Simulation summary

one additional Rh atom in normal-density a-SiO2 (bond-switching model), charge state +3, averaged over the lowest-energy site in each cell / r2SCAN meta-GGA (remark: the glass is a bond-switching model) / Bader charge of Rh 1.42 e / total spin magnetic moment 1 Bohr magnetons
amorphous In-Ga-Zn-O (In:Ga:Zn = 10:1:1), O atom (bonded to 3 In and 1 Ga; 2.79 Å from the defect) at an O vacancy (charge +2; the missing O was bonded to 4 In; nearest metals In at 2.0 Å, In at 2.2 Å, In at 2.3 Å, In at 2.3 Å and Ga at 3.4 Å) / HSE06 on r²SCAN geometries (remark: such values missed their lab check; a learned potential made the glass) / ¹⁷O quadrupole coupling C_Q (eQV_zz/h) -0.97 MHz